Zn4Ge4SiAs7 [C2], far pair | DFT-r2SCAN | pair interaction energy E$_{int}$ (negative values indicate attraction) -0.012 eV
C1 Mo2 N1 Ru2 [Pm, #6], $\mathrm{V_{Ru}}$ (q = 0) (next to 1 C and 2 N), 36-atom supercell, elemental reference states | r2SCAN+SOC (remark: doubtful: it includes the strain energy of another functional's geometry) | E$_{form}$ 1.11 eV
La2Ni3Ga2 [P21/m], Al substituting for Ga, 1 in 8 | DFT-HSE06 | density of electronic states g(E) within roughly 0.4 eV on either side of the Fermi level 0.498 states/eV per atom
As3 Bi1 Se6 [P2$_1$/m, #11], (010) face, d$_{slab}$ = 7.7 Å | DFT-HSE06 | computed VBM–CBM gap 1.16 eV
AlP3, (10-11) film, about 10 Å thick, with Ga for the outermost Al | HISS (remark: doubtful: this k-mesh is coarse for a metal) | E$_{vac}$ − E$_{VBM}$ 5.09 eV
Mg1 S3 Y2 [P$\bar{3}$m1, #164], (10$\bar{1}$0) face, d$_{slab}$ = 9.8 Å | MS0 (remark: doubtful) | density of electronic states g(E) within roughly 0.2 eV on either side of the Fermi level 0.409 states/eV per atom
Ir1 Si1 Ti1 [P31m, #157], $\mathrm{W_{Ti}}$, 1/9 substitution | DFT-HSE06 | substitution energy E$_{sub}$ 2.25 eV
MgHf3N [Cmcm] | DFT-r2SCAN | E$_{form}$ -0.74 eV/atom